DFT results

1. MoY2O5 (No. 62): DFT (r2SCAN) largest site-resolved magnetic moment 0.84 μ_B, volume magnetization μ0M 0.00 T, energy gain of the FM state over the most stable alternative spin configuration -48 meV per magnetic atom